Computed values

crystal, space group, system, method, remark, minimum site-exchange energy of two unlike atoms [eV]
trigonal IrNNa₂, P-3m1, elements: metals, r2SCAN, -, 4.15
monoclinic GeTe₃Y, C2/m, elements: metals, r2SCAN, another defect is cheaper, 2.31
orthorhombic CdPRaSe₂Sm, Cmcm, elements: metals, r2SCAN+rVV10, -, 2.38
trigonal Cu₂GeRaS₂Se₂, P3₁21, elements: metals, r2SCAN, another defect is cheaper, 2.15